Simulation summary

1. bixbyite In2O3 in Ia-3, Y on In's site, charge +1, spin 1/2, on the In site with 6 O at a mean 2.19 Å, about C2 symmetry, nucleus: In with 6 O at 2.16 to 2.24 Å, 2.24 Å from the atom with the most spin, mean of 2 alike: HSE06 quadrupole coupling eQVzz/h of ¹¹⁵In 154 MHz, field-gradient asymmetry η 0.23, net spin on the atom (in its Voronoi cell) -0.004 electrons, net s spin on the atom (in its PAW sphere) -0.002 electrons, net p spin on the atom (in its PAW sphere) -0.003 electrons
2. InGaZnO4 (indium gallium zinc oxide) in #10, manganese replacing gallium, Ga and Zn ordered in rows, charge +1, spin 3/2, about Cs symmetry, nucleus: In with 6 O at 2.15 to 2.33 Å, 3.65 Å from the atom with the most spin: HSE06 quadrupole coupling eQVzz/h of ¹¹⁵In 242 MHz, field-gradient asymmetry η 0.51, net spin on the atom (in its Voronoi cell) 0.003 electrons, net s spin on the atom (in its PAW sphere) 0.001 electrons, net p spin on the atom (in its PAW sphere) 0.002 electrons